At the PBEsol level, a (110) slab of cubic HfFePtAl (F-43m) (10.9 Å film) (remark: doubtful) shows a work function of 4.4 eV.

According to rev-vdW-DF2, CaSn2S3 (I4/mmm) (remark: doubtful: it includes the strain energy of another functional's geometry) has an E<sub>f</sub> of -1.2 eV/atom.

According to rev-vdW-DF2, trigonal HfZrSe<sub>2</sub>Te<sub>2</sub> (P3m1) (remark: doubtful) has a density of states within about 0.4 eV of the Fermi energy of 0.275 states/eV per atom.

According to HSE06, the (010) surface of Rb4IrO4 (C2/m) (12.9 Å film) (remark: doubtful: two programs disagree under PBEsol) has a magnetic moment of 0.3 Bohr magnetons per atom.

At the r2SCAN level, rhombohedral GaAl<sub>3</sub>PSb<sub>3</sub> (R3m) shows a density of states within about 0.2 eV of the Fermi energy of 0.029 states/eV per atom.

At the r2SCAN level, a (001) film of CoPt (about 7 Å thick, with Pd for the outermost Pt) shows a work function of 4.9 eV.

According to r2SCAN-L, a (001) slab of monoclinic SrNi<sub>2</sub>In<sub>2</sub> (C2/m) (9.6 Å film) (remark: doubtful: it includes the strain energy of another functional's geometry) has a surface energy of 1.0 J/m².

According to r2SCAN, the (001) surface of Ti5NbRu6 (Immm) (13.0 Å film) has a surface energy of 2.7 J/m².